Computed values

When orthorhombic TaPt$_2$ in Cmcm (element: Ta) is calculated with r2SCAN+rVV10, the Ta EFG V$_{zz}$ is -8.39 10²¹ V/m², the field-gradient asymmetry (V$_{xx}$ − V$_{yy}$)/V$_{zz}$ at the Ta nucleus is 0.00, the ¹⁸¹Ta quadrupolar coupling constant C$_Q$ is 643.24 MHz and the highest tantalum-181 quadrupole resonance frequency is 137.84 MHz.
When Ca2Mg14Ag3 in R-3m is calculated with PBEsol, the V/N is 22.5 Å^3/atom.
When tetragonal CsKCdSiS$_4$ in I$\bar{4}$ is calculated with r2SCAN, the V/N is 28.1 Å^3/atom.
When cubic rubidium tetrahydroborate in F$\bar{4}$3m is calculated with HSE06, the calculated band gap E$_g$ is 7.31 eV.
We ran HSE06 on orthorhombic PtBr$_2$F$_2$ in Cmmm and found that its calculated min. direct gap is 1.90 eV.
When trigonal WRe$_4$N in P3m1 is calculated with r2SCAN, the calculated band gap E$_g$ is 0.00 eV.
We ran r2SCAN on Cr2MnB12 in Pnnm and found that its highest magnetic moment on any atom is 0.60 μ_B, its magnetisation μ$_{0M}$ is 0.00 T, its magnitude of the spin polarization at the Fermi level is 0.0 % and its ferromagnetic stabilization energy relative to the lowest competing magnetic order is -6 meV per magnetic atom.
When rhombohedral Ni$_3$HgBiS$_2$ in R$\bar{3}$m is calculated with PBEsol, the formation energy is -0.33 eV/atom.
We ran r2SCAN+rVV10 on tetragonal RbNaF$_2$ in P4/nmm and found that its formation energy is -2.90 eV/atom.
We ran r2SCAN on orthorhombic InSnTeI in Pmn2$_1$ and found that its largest principal effective mass of holes is 0.79 mₑ, its vertical energy spacing from the valence band edge to the next band below is 0.27 eV, its minimum energy separation to the next conduction band for states near the CBM is 1.39 eV and its closest approach in energy of the top valence band to the next lower band around the VBM is 0.09 eV.
When hexagonal Mg$_2$PdB$_2$ in P$\bar{6}$m2 is calculated with r2SCAN, the magnetization M is 0.00 Bohr magnetons per atom.
Experiment gives AlSeCl (P21/m) a density of 2.43 g/cm³ (monoclinic). When monoclinic AlSeCl in P2$_1$/m is calculated with r2SCAN+rVV10, the D$_{calc}$ is 2.98 g/cm^3, the energy above the lowest-energy combination of other phases is 19 meV/atom and the cohesive energy E$_c$ is 3.94 eV/atom.